Computed values

Task: estimate the ωB97M-V//r2SCAN+rVV10 result for the reaction Al* + 3 F* + 2 HNMe2(g) → AlF(NMe2)2(g) + 2 HF(g) at the added Al atom (originally bonded to 5 F) on α-AlF3 (01-12) surface with one additional AlF3 unit on it (1.92 nm² cell) (remark: r2SCAN+rVV10 missed its lab check on which materials etch).
Answer: overall reaction energy per atom removed 5.27 eV

Task: estimate the DD-r2SCAN result for interstitial Co in zinc-blende SiGe [F-43m] (an ordered alloy, in its lowest form at each charge) (remark: not checked against measurements).
Answer: V_rel (q = +1, EF = VBM) 5.1 Å^3, V_rel (q = +1, EF = CBM) 2.5 Å^3, formation energy shift per percent of tensile biaxial (001) strain, q = +1, at EF = EV -36 meV/% and dE_f/dε (uniaxial stress ∥ [110], tensile ε > 0, q = +1, EF = E_VBM) -17 meV/%

Q: What does HSE06 give for a nearest-neighbor v(C)–Cl(C) pair in 4H-SiC [P63mc] (on the hexagonal site of C and the hexagonal site of C, net spin 1 μB at charge +2 and 0 μB at charge +1, in a metastable form at charge +2) (remark: such values missed their lab check)?
A: The E_rel (q = +2, from the q = +1 geometry) is 0.48 eV, the HR factor, q = +2, starting at the q = +1 geometry is 10, the 1D effective phonon energy ħΩ, charge +2, +2/+1 CCD is 41 meV, the E_rel (q = +1, from the q = +2 geometry) is 0.51 eV, the HR factor, q = +1, starting at the q = +2 geometry is 10 and the 1D effective phonon energy ħΩ, charge +1, +2/+1 CCD is 46 meV.

Task: estimate the ωB97X-D3(BJ) result for gaseous TaI3⁻ (quartet, anion of: tantalum triiodide).
Answer: Ta–I distance (center to ligand) 2.691 Å and bond angle ∠(I–Ta–I) 119 °